First-principles data

Calculations on the reaction MoOCl4 → MoOCl3* + Cl* on aminated monoclinic HfO2(001), with 3.8 bridging NH2 and 3.8 bridging OH per nm² (1.06 nm² cell) with optB88-vdW//r²SCAN+rVV10 (remark: not checked against measurements; the slab has a lower form) yield a reaction energy from the separated reactants to the adsorbed products of -1.49 eV.

With transition-state theory on rev-vdW-DF2//r²SCAN+rVV10, we obtain for tricarbonyl(trimethylenemethane)ruthenium adsorbed on a full inhibitor layer of HCOOH (bound by HCOOH → CHO2* + ½ H2; 6.7 per nm²), less one molecule per cell, on bare Cu(111) (1.48 nm² cell) (remark: not checked against measurements; with estimated vibrations) an Arrhenius desorption activation energy of the intact molecule at 250 °C of 0.53 eV, a log10 k<sub>des</sub> (k<sub>des</sub> in s⁻¹) for desorption of the intact molecule at 150 °C of 11.2 and a log10 k<sub>des</sub> (k<sub>des</sub> in s⁻¹) for desorption of the intact molecule at 250 °C of 12.5.

Calculations on the reaction O-[C3H9Si]* + Ir(MeCp)(chd) → O-Ir(chd)* + [C3H9Si]MeCp (Ir(MeCp)(chd) = (1,3-cyclohexadiene)(methylcyclopentadienyl)iridium) at a full inhibitor layer of (dimethylamino)trimethylsilane (bound by SiMe3(NMe2) + H* → SiC3H9* + C2H7N; 0.7 per nm²) on methylated amorphous SiO2 (a model of SiOCH), with 2.8 Si-CH3 and 1.4 OH per nm² (1.45 nm² cell) with ωB97M-V//r²SCAN+rVV10 (remark: not checked against measurements; one patch of a glass that a learned potential made; the slab may have a lower form) yield a reaction energy from the separated reactants to the adsorbed products of 2.54 eV and a reaction energy to the fully separated products, referenced to the separated reactants of 2.86 eV.

With transition-state theory on r²SCAN+rVV10, we obtain for the reaction Ru(tmm)(CO)3 → Ru(tmm)(CO)2* + CO* (Ru(tmm)(CO)3 = tricarbonyl(trimethylenemethane)ruthenium) at a full inhibitor layer of phenylphosphonic acid (bound by PhPO3H2 → PC6H6O3* + ½ H2; 4.5 per nm²) on clean TiN(100) (10 Pa gas pressure, 1.78 nm² cell) (remark: not checked against measurements; from a constrained structure, not a true saddle; with estimated vibrations) a log10 of the probability of reaction per gas-surface collision at 250 °C of -43.4.

Calculations on the reaction Ru(tmm)(CO)3 → Ru(tmm)(CO)2* + CO* (Ru(tmm)(CO)3 = tricarbonyl(trimethylenemethane)ruthenium) on (2×1) oxygen-covered W(110) surface (½ ML in threefold sites) (10 Pa gas pressure, 1.13 nm² cell) with transition-state theory on rev-vdW-DF2//r²SCAN+rVV10 (remark: this method missed its lab check on sticking probabilities; a bond of the adsorbed molecule is much longer than in the gas; a lower path may exist; a lower, reacted state exists; the saddle may be that of another motion) yield an Arrhenius activation energy for reaction from the adsorbed state (250 °C) of 0.23 eV, a lg(k/s⁻¹) for the reaction starting from the adsorbed state, 250 °C of 10.7 and a log10 of the forward rate per site in s⁻¹ at 250 °C, ignoring the reverse reaction of 2.4.

With r²SCAN+rVV10, we obtain for a full inhibitor layer of chlorotrimethylsilane (bound by SiMe3Cl → SiC3H8Cl* + ½ H2) on bare Ru(0001) (1.57 nm² cell, 2.5 molecules per nm²) (remark: a molecule has in effect broken) an average length of the Si–Ru bonds anchoring the molecules to the surface of 2.34 Å, an average length of the C–Ru bonds anchoring the molecules to the surface of 2.23 Å, an average length of the Cl–Ru bonds anchoring the molecules to the surface of 2.55 Å, a mean Q<sub>Bader</sub> of a molecule's largest adsorbed fragment of -0.40 e and a change in surface dipole moment per simulation cell from the uninhibited surface (positive when its positive end faces outward) of 1.33 e Å.